DFT results

Compound, Space group, System, Method, Result
monoclinic VMnP2O7, "C2, #5", for T = 300 K, r2SCAN+U, phonon frequency below which 50% of the heat is carried for a grain size of 100 nm 137 cm⁻¹; phonon frequency below which 90% of the heat is carried for a grain size of 100 nm 331 cm⁻¹
Cu2MoO4, Fd-3m, holes, HSE06 + SOC, "S (900 K, doping 1e+18 cm⁻³) 899 uV/K; S (900 K, doping 1e+19 cm⁻³) 700 uV/K; S (900 K, doping 1e+20 cm⁻³) 502 uV/K; S (900 K, doping 1e+21 cm⁻³) 306 uV/K"
Gd2S3-type scandium oxide, -, hole-type charge carriers, HSE06 + SOC, "S (600 K, doping 1e+18 cm⁻³) 743 uV/K; S (600 K, doping 1e+19 cm⁻³) 545 uV/K; S (600 K, doping 1e+20 cm⁻³) 347 uV/K; S (600 K, doping 1e+21 cm⁻³) 151 uV/K"
orthorhombic AlScSr2O5, "Ima2, #46", for T = 300 K, r2SCAN, phonon frequency below which 50% of the heat is carried for a grain size of 100 nm 106 cm⁻¹; phonon frequency below which 90% of the heat is carried for a grain size of 100 nm 426 cm⁻¹